First-principles data

- ScHf3 (space group P63/mmc), (0001) surface, 5.0 Å film: PW91 (remark: doubtful: it includes the strain energy of another functional's geometry) surface energy σ 1.5 J/m2
- tetragonal PdPt (110) (space group I41/amd, #141), 8.4 Å thick layer: PET-OMAD-S (machine-learned potential) surface energy σ 2.1 J/m2
- rhombohedral ordered Ga0.5Al0.5N (11-20) (space group R3m, #160), 7.8 Å thick layer: r2SCAN meta-GGA surface energy σ 2.3 J/m2
- rhombohedral Li5Sn2 (0001) (space group R-3m, #166), 19.8 Å thick layer: DFT (PBE) surface energy σ 0.7 J/m2
- tetragonal AlCu2Mo (110) (space group P4/mmm, #123), 7.9 Å thick layer: DFT (PBE) surface energy σ 1.6 J/m2
- tetragonal CaCo2P2 (100) (space group I4/mmm, #139), 3.9 Å thick layer: revPBE (remark: doubtful: it includes the strain energy of another functional's geometry) surface energy σ 1.4 J/m2
- stishovite (SiO2) (space group P42/mnm), (100) surface, 10.5 Å film: BKS (force field) surface energy σ 3.0 J/m2 [lab value: SiO2 (phase not stated): mean surface energy = 0.287 J/m² (surface free energy in vacuo)]
- ScAu2 (space group I4/mmm), (001) surface, 17.6 Å film: DFT (PBE) surface energy σ 1.4 J/m2
- monoclinic Ni2Pd (001) (space group C2/c, #15), 10.5 Å thick layer: vdW-DF (remark: doubtful: it includes the strain energy of another functional's geometry) surface energy σ 1.5 J/m2
- ilmenite MgO3Sn (0001), 4.8 Å thick layer: DFT (PBE) surface energy σ 0.8 J/m2
- tetragonal AgTi2Zn (110) (space group P4/mmm, #123), 4.0 Å thick layer: DFT (PBEsol) surface energy σ 1.7 J/m2
- wurtzite InSb (10-10), 11.9 Å thick layer: DFT-LDA (remark: doubtful: it includes the strain energy of another functional's geometry) surface energy σ 0.4 J/m2
- monoclinic Ni3Pd2 (100) (space group C2/m, #12), 11.2 Å thick layer: DFT (PBE) surface energy σ 1.8 J/m2
- rhombohedral B2NP (11-20) (space group R3m, #160), 8.7 Å thick layer: rVV10 (remark: doubtful: it includes the strain energy of another functional's geometry) surface energy σ 0.6 J/m2
- TiTaSi4 (space group Amm2), (010) surface, 5.3 Å film: DFT-LDA (remark: doubtful: it includes the strain energy of another functional's geometry) surface energy σ 2.4 J/m2
- MoSi2C3 (space group Imm2), (010) surface, 14.5 Å film: PET-OMat-S (machine-learned potential) surface energy σ 1.6 J/m2
- GaAlSb2 (space group P3m1), (11-20) surface, 11.0 Å film: r²SCAN+rVV10 (remark: doubtful: it includes the strain energy of another functional's geometry) surface energy σ 0.6 J/m2
- tetragonal O4TiV (100) (space group P-421m, #113), 4.6 Å thick layer: DFT (PBE) surface energy σ 0.6 J/m2
- orthorhombic Si2TaTi (010) (space group Pmc21, #26), 14.9 Å thick layer: PET-OMat-S (machine-learned potential) surface energy σ 2.5 J/m2
- Ti5VC6 (space group C2/m), (010) surface, 9.0 Å film: PET-OMat-S (machine-learned potential) surface energy σ 3.3 J/m2
- chalcopyrite MgN2Si (110), 8.2 Å thick layer: DFT-LDA (remark: doubtful: it includes the strain energy of another functional's geometry) surface energy σ 2.5 J/m2
- NaMgF3 (space group Pnma), (001) surface, 8.0 Å film: rev-vdW-DF2 (remark: doubtful: it includes the strain energy of another functional's geometry) surface energy σ 0.7 J/m2
- orthorhombic CdS2SeZn2 (100) (space group Imm2, #44), 5.9 Å thick layer: PET-OMAD-S (machine-learned potential) surface energy σ 0.5 J/m2
- face-centered cubic Zr (111), 5.1 Å thick layer: PET-MAD-S 1.6 (machine-learned potential) surface energy σ 1.6 J/m2 [lab value: Zr (α (hcp), P63/mmc): mean surface energy = 1.9 J/m²]